First-principles data

Calculations on Y8Ge5C2 (I-4, tetragonal) with r2SCAN meta-GGA yield an E_f of -0.84 eV per atom.
With r2SCAN+D4, we obtain for Bi2O2(TeO3) (Aem2) an E_f of -1.32 eV per atom.
Calculations on CaIn2Te (P4/mmm, tetragonal) with DFT (PBEsol) yield an E_f of -0.74 eV per atom.
With r2SCAN meta-GGA, we obtain for Na2PbSnO3 (R3, rhombohedral) an E_f of -1.43 eV per atom.
With r2SCAN meta-GGA, we obtain for HfCuSi (Pnma, orthorhombic) an E_f of -0.64 eV per atom.
With r2SCAN meta-GGA, we obtain for Ac2CuSe (Cmcm, orthorhombic) an E_f of -1.09 eV per atom.
With r2SCAN+rVV10, we obtain for CuHgSCl (Pmma, orthorhombic) an E_f of -0.50 eV per atom.
With r2SCAN+rVV10, we obtain for In3P2SI (Pmn2_1, orthorhombic) an E_f of -0.47 eV per atom.
With r2SCAN meta-GGA, we obtain for La3O4Br (R-3m) an E_f of -3.53 eV per atom.
With DFT (PBE), we obtain for MoTc2Si (Fm-3m) an E_f of -0.26 eV per atom.
With BEEF-vdW, we obtain for YbCuSb (P6_3/mmc, hexagonal) an E_f of -0.62 eV per atom.
With r2SCAN meta-GGA, we obtain for LiRu2B2 (I41/amd) an E_f of -0.23 eV per atom.
Calculations on IBr5Cl4 (I4, tetragonal) with rev-vdW-DF2 yield an E_f of -0.01 eV per atom.
With HSE06+D3, we obtain for NH4InCl4 (I41/a) an E_f of -0.96 eV per atom.
Calculations on SnGeF6 (R-3, rhombohedral) with r2SCAN+rVV10 yield an E_f of -2.59 eV per atom.
With DFT (PBEsol), we obtain for Be2Os(CN)6 (Immm, orthorhombic) an E_f of -0.12 eV per atom.